Simulation summary

## NaCaSb (P4/nmm)
PBEsol results
theoretical density: 3.016 g cm⁻³
nearest-neighbor distance averaged over all atoms: 3.089 Å
lattice parameter along the a axis: 5.119 Å
c-axis length: 7.766 Å
average nearest-neighbor distance at the 4-coordinate Ca site: 3.108 Å